## TaVSn2S6TeSe (P3m1), +1.6% biaxial strain in the (0001) plane
rVV10 results
lattice constant a: 3.685 Å
lattice constant c: 24.10 Å
density: 5.087 g/cm³
mean distance to the nearest neighbour: 2.583 Å
shortest distance from S to its first shell of neighbours: 2.383 Å
longest distance from S to its first shell of neighbours: 2.613 Å